MgZnPI [P3m1], (0001) in-plane biaxial strain of +1.6% | PET-OMat-S (machine-learned potential) (remark: without LO-TO splitting) | highest-frequency Γ mode without LO–TO splitting: 346 cm-1
Ba2SiGeF12 [C2/m] | BLYP | electron effective mass m*: 1.14 m₀
LaBiAl2O6 [I-42m] | WC | calculated energy gap: 2.45 eV
Y2HgSe4 [P3m1], at p = 1.5 GPa | MACE-MPA-0 (machine-learned potential) | atomic volume: 34.1 Å^3/atom
Sn3Ge3N8 [Imm2] | PET-OMat-S+D3(BJ) (machine-learned potential) | frequency of the lowest Γ-point optical mode (negative values denote imaginary frequencies): 108.3 cm-1
SnGe6Pb [Pm], -2% biaxial strain in the (100) plane | r²SCAN (remark: doubtful: the k-mesh, or the interpolation on it, may be too coarse) | DOS near E_F (about ±0.2 eV): 0.075 states/eV per atom
Ba2Pd4PSi3 [P4mm] | GGA-PBE | ΔH_f: -0.66 eV per atom
TiAlN2 [P3m1] | r2SCAN+rVV10 | DOS near E_F (about ±0.4 eV): 0.298 states/eV per atom | spin polarization near E_F: -2.84 % | maximum local spin moment: 0.458 Bohr magnetons